First-principles data

r2SCAN+rVV10 gives GaSe on WS2 an interlayer adhesion energy of 14.8 meV/Å^2, an interlayer distance d of 3.50 Å and an interface dipole of -0.0508 eV.